Computed values

## reaction Ru(CH3CH)Cp(CO)2* → RuCp(CO)2* + CH3CH* on Ru(0001)
optB88-vdW//rev-vdW-DF2 results
remark: the same calculation in rev-vdW-DF2 missed its lab check; the barrier may be too low, as DFT didn't follow the whole path
activation barrier from the adsorbed reactant: 0.07 eV

## SiF2I2/PtSi(011), Si-terminated, axes b < a < c
rev-vdW-DF2 results
zero-point energy change on adsorption: 0.02 eV
net Bader charge on the adsorbate: 0.00 e
work function change on adsorption (one adsorbate per 1.58 nm²): 0.03 eV
highest harmonic wavenumber of the adsorbate: 912 cm-1

## amorphous SiO2 with 4.1 OH per nm², (1-ethyl-1,4-cyclohexadiene)(ethylbenzene)ruthenium adsorbed on a full inhibitor layer of acetic acid (bound by AcOH + OH* → C2H3O2* + H2O; 3.4 per nm²), less one molecule per cell,, 1.45 nm² cell
transition-state theory on rev-vdW-DF2//r2SCAN+rVV10 results
remark: not checked against measurements; crowded by its periodic images; one patch of a glass that a learned potential made; the slab has a lower form; with estimated vibrations
Arrhenius activation energy of molecular desorption (250 °C): 0.63 eV
log10 of the rate constant of molecular desorption in s⁻¹ (150 °C): 11.5
log10 of the rate constant of molecular desorption in s⁻¹ (250 °C): 13.0

## zincblende gallium arsenide (#216), interstitial C (C_i), each chemical potential set to the energy per atom of the pure element
rev-vdW-DF2 with HSE06 band edges results
remark: a lower state may be missing; not checked against measurements
formation energy with Fermi level in mid gap: 4.94 eV
most stable charge with Fermi level in mid gap: 0.00 e